Calculated properties

compound & case & theory & remark & result \\
\hline
bare (110) face of GaAs with −3.0% strain parallel to the surface & neutral P atom on As's site, 1.27 nm² cell & RPBE//r²SCAN+rVV10 & r2SCAN+rVV10 missed its lab check & E_seg (layer 6 → top layer), negative if favorable 0.28 eV; E_seg(6→2), negative = favourable 0.01 eV; energy change on moving the atom from the sixth layer to the third layer 0.05 eV; segregation energy from the sixth to the fourth atomic layer, negative if favourable 0.00 eV \\
clean AlAs(110) & reaction Sb(CH3)3(g) → Sb(CH3)2* + CH3* (dissociative adsorption; Sb(CH3)2 goes to the As atom and CH3 to the Al atom) at two bonded surface atoms (bare Al and bare As), 1.36 nm² cell & r²SCAN+rVV10 & its k-points omit Γ, so the gap may be too wide & highest occupied level of the slab relative to the vacuum level before the reaction -5.82 eV; slab ε_LUMO referenced to the vacuum level (before reaction) -3.97 eV \\